r2SCAN run on CuCoTiHf [F-43m] finished: μ_0M_s = 0.018 T, spin polarization at the Fermi level = 24 %